Simulation summary

DD-PBE0 gives self-trapped holes (a peroxide at charge +2) in amorphous In-Ga oxide (In:Ga = 1:5) (within a few Å of an O site at the VBM, original O–Ga bonds 1.77 Å and 1.78 Å) (remark: a learned potential made the glass; not checked against measurements, and a related check on crystals missed; one site in one model) a (2+/0) thermodynamic transition level below the conduction band edge of 2.53 eV and a (2+/0) thermodynamic transition level above the valence band edge of 1.77 eV.
DD-RSH-CAM predicts that Y at the Mo position in rhombohedral MoS$_{2}$ (remark: a charge may not be stable; this method missed its lab check) has a (2-/3-) thermodynamic transition level below the conduction band edge of 0.16 eV.
HISS predicts that O_i in a-Ga-Zn-O (Ga:Zn = 2:1) (at a site where it rests at charge 0 as a peroxide ion, with O bonded to Ga at 1.90 Å, and O bonded to Zn at 2.05 Å, Zn at 2.08 Å, Ga at 2.19 Å) (remark: a learned potential made the glass; not checked against measurements, and a related check on crystals missed; a single hole may be bound too weakly; one site in one model; includes a lasting rearrangement of the glass) has a (0/1-) thermodynamic transition level below the conduction band edge of 1.41 eV, a (1-/2-) thermodynamic transition level below the conduction band edge of 1.99 eV, a (0/1-) thermodynamic transition level above the valence band edge of 2.71 eV and a (1-/2-) thermodynamic transition level above the valence band edge of 2.12 eV.
HSE06 gives O interstitial in amorphous In$_{2}$O$_{3}$ (where at net charge 0 the defect is a peroxide dumbbell, its two O ends bound to In at 2.17/2.46/2.46 Å and 2.12/2.22 Å respectively) (remark: a learned potential made the glass; not checked against measurements, and a related check on crystals missed; a single hole may be bound too weakly; one site in one model; may include the glass's own relaxation; includes a lasting rearrangement of the glass) a (0/1-) thermodynamic transition level below the conduction band edge of 0.43 eV and a (0/1-) thermodynamic transition level above the valence band edge of 1.60 eV.
HSE06 gives an O vacancy in amorphous In-Sn-Zn oxide (In:Sn:Zn = 3:1:2) (mean over sites) (remark: a learned potential made the glass; not checked against measurements; the RPA puts such levels lower in energy; some of its traps are shallow in r2SCAN, and may ionise in a larger cell; leaves out sites that trap nothing; at some sites another trap is over 1 eV lower) a (2+/0) thermodynamic transition level below the conduction band edge of -0.51 eV, an energy separation E$_{C}$ − E$_{T}$ for the +2/0 transition, each charge state having made any downhill hop of -0.58 eV and a +2/0 transition level below the conduction band, with both charges kept at one site of -0.21 eV.
r2SCAN gives H_i in a-In-Hf-O (In:Hf = 5:1) (155-atom supercell, sample 6) (remark: a learned potential made the glass; not checked against measurements; the RPA puts such levels lower in energy; the trap may ionise in a larger cell) an E$_{C}$ − ε(+1/-1) with each charge state at its lowest-energy site of -0.93 eV.
HSE06 (relaxed in HSE06) predicts that O interstitial in amorphous Ga$_{2}$O$_{3}$ (where it rests as peroxide at charge 0, bond lengths O–Ga 2.14, 2.16 Å on one end and O–Ga 1.84 Å on the other) (remark: a learned potential made the glass; not checked against measurements, and a related check on crystals missed; one site in one model; a lower form of another sort isn't counted) has a (0/1-) thermodynamic transition level below the conduction band edge of 1.23 eV, a (1-/2-) thermodynamic transition level below the conduction band edge of 2.41 eV, a (0/1-) thermodynamic transition level above the valence band edge of 2.41 eV and a (1-/2-) thermodynamic transition level above the valence band edge of 1.23 eV.